Crystal; Case; Functional; Remark; Vertical emission energy for radiative electron capture at charge state +1 [eV]
monoclinic HfO2; Co_{Hf}, spin-polarized, total moment 4 μB at charge state +1 and 5 μB at charge state 0, not the lowest-energy structure but a metastable one at charge state +1; HSE06; "the same atoms are lower as another defect; may be a broken-symmetry spin state; such energies were too low in their lab check"; 4.20